crystal & system & method & remark & result \\
\hline
Si0.5Ge0.5(100), with OH on each dimer's Si and H on its Ge, on alternate sides of the row, after replacing 3.3 OH per nm² by Cl & removal of one surface atom as GeCl4(g), 1.23 nm² cell & RPBE//r²SCAN+rVV10 & not checked against measurements; an upper bound; one random arrangement of the alloy & lowest-energy removal cost among the sites examined, any ligands taken off the surface 6.75 eV \\
non-crystalline InGaZnO$_{4}$ formed by cooling at 3 kelvin per picosecond & O atom (bonded to 1 In, 1 Ga and 2 Zn at 1.86 to 2.51 Å), no defects, quench #2 & HSE06 on r²SCAN geometries & such values missed their lab check; a learned potential made the glass & ¹⁷O quadrupolar coupling constant C_Q -2.07 MHz \\